First-principles data

When an F atom (bonded to C, and to Hf of the surface) of intact adsorbed CH2F2 on a-HfO<sub>2</sub> (6.7 OH/nm²) (surface coverage 0.84 nm⁻²) is calculated with r²SCAN+rVV10 (remark: one small patch, and a learned potential made the glass), the bond length F-C is 1.39 Å, the bond length F-Hf (to the surface) is 2.56 Å and the height above the adsorbate-free surface's top heavy atom is -1.3 Å.